DFT results

According to DFT (r2SCAN), BiAlPAs (P-4m2) (on the lattice of TlAlPAs) has a density of states within about 0.2 eV of the Fermi energy of 0.155 states/eV per atom.